{"formula": "Mo₂SiGe", "sg": "Amm2", "xc": "PBEsol", "bulk modulus [GPa]": 209}
{"formula": "Al₃GaInP₅", "sg": "Imm2", "xc": "MACE-MPA-0+D3(BJ) (machine-learned potential)", "bulk modulus [GPa]": 92}
{"formula": "V₂YLaO₈", "sg": "I4̄m2", "xc": "r²SCAN", "bulk modulus [GPa]": 126}
{"formula": "Mo₃Ti₅", "sg": "P4/mmm", "xc": "PET-MAD-S 1.6 (machine-learned potential)", "bulk modulus [GPa]": 136}
{"formula": "Al₄NPBi₂", "sg": "Pm", "xc": "MACE-MPA-0 (machine-learned potential)", "remark": "doubtful: it relaxed to a cell whose proportions differ from the given one's by over 8%", "bulk modulus [GPa]": 58}
{"formula": "ZnSiPSb", "sg": "Cc", "xc": "MACE-MPA-0 (machine-learned potential)", "bulk modulus [GPa]": 68}
{"formula": "KB₂SbO₆", "sg": "R3̄", "xc": "SevenNet-l3i5 (machine-learned potential)", "bulk modulus [GPa]": 56}
{"formula": "Nb4AsP3", "sg": "Pmm2", "xc": "PET-MAD-S 1.6 (machine-learned potential)", "bulk modulus [GPa]": 167}
{"formula": "PtCaSiGe₂", "sg": "I4mm", "xc": "PBEsol", "bulk modulus [GPa]": 99}
{"formula": "Sn₄AuCo", "sg": "P4/mmm", "xc": "PBEsol", "bulk modulus [GPa]": 89}
{"formula": "Ir2In3", "sg": "P-3m1", "xc": "MACE-MPA-0 (machine-learned potential)", "bulk modulus [GPa]": 119}
{"formula": "ZnAu₂Sc₃", "sg": "P4/mmm", "xc": "PBEsol", "bulk modulus [GPa]": 104}
{"formula": "W₃Ti₂C₅", "sg": "Amm2", "xc": "PBEsol", "bulk modulus [GPa]": 316}
{"formula": "Ca₄Mg₂SbAsBi₂", "sg": "Cm", "xc": "PET-MAD-S 1.6 (machine-learned potential)", "bulk modulus [GPa]": 37}
{"formula": "Ti6ZnSi", "sg": "Pm-3", "xc": "HSEsol", "bulk modulus [GPa]": 138}
{"formula": "WMo₃C₄", "sg": "Cm", "xc": "PBEsol", "bulk modulus [GPa]": 217}
{"formula": "SnCO2Cl", "sg": "C2/m", "xc": "PBEsol", "bulk modulus [GPa]": 14}
{"formula": "ZnCdTl₂F₆", "sg": "P4/mmm", "xc": "PBEsol", "bulk modulus [GPa]": 71}
{"formula": "Sr4BiTe2Br", "sg": "I4/mmm", "xc": "PET-OMat-S (machine-learned potential)", "bulk modulus [GPa]": 28}
{"formula": "ZnCd₅TeS₃Se₂", "sg": "Cm", "xc": "PET-OMat-S (machine-learned potential)", "bulk modulus [GPa]": 47}
{"formula": "Zn₄Zr₄Cd₃Mg", "sg": "I4mm", "xc": "PBEsol", "bulk modulus [GPa]": 84}
{"formula": "Hf3Ga", "sg": "Pm-3n", "xc": "PBEsol", "bulk modulus [GPa]": 120}
{"formula": "CuHg", "sg": "P6̄m2", "xc": "PET-OMAD-S (machine-learned potential)", "bulk modulus [GPa]": 102}
{"formula": "Mg3CdRh4Ge2", "sg": "Cm", "xc": "PBEsol", "bulk modulus [GPa]": 113}